Q: What does r2SCAN+U shifted to the HSE06 gap give for Ba2MnTiO6 (space group R-3m)?
A: The RI (long-wavelength limit) is 2.28, the high-frequency dielectric constant ε∞ is 5.19, the real refractive index (589 nm) is 2.40, the long-wavelength birefringence is 0.077, the birefringence at 589 nm is 0.103 and the Abbe number is 13.

Q: What does r2SCAN+rVV10 shifted to the HSE06 gap give for hexagonal K₂S₂ (space group P6₃/mmc)?
A: The RI (long-wavelength limit) is 1.83, the high-frequency dielectric constant ε∞ is 3.35, the real refractive index (589 nm) is 1.90, the long-wavelength birefringence is 0.277, the birefringence at 589 nm is 0.328 and the direct absorption edge (α = 1 μm⁻¹) is 2.78 eV.

Q: What does r2SCAN+rVV10 shifted to the HSE06 gap give for triclinic C₁₃H₈Cl₂N₆O₂ (space group P-1)?
A: The RI (long-wavelength limit) is 1.89, the high-frequency dielectric constant ε∞ is 3.57, the real refractive index (589 nm) is 2.01, the long-wavelength birefringence is 0.491, the birefringence at 589 nm is 0.606 and the direct absorption edge (α = 1 μm⁻¹) is 2.69 eV.

Q: What does r2SCAN shifted to the HSE06 gap give for tetragonal F₈Na₂NpSr (space group I-4m2)?
A: The RI (long-wavelength limit) is 1.48, the high-frequency dielectric constant ε∞ is 2.18, the real refractive index (589 nm) is 1.48, the long-wavelength birefringence is 0.005, the birefringence at 589 nm is 0.006 and the Abbe number is 82.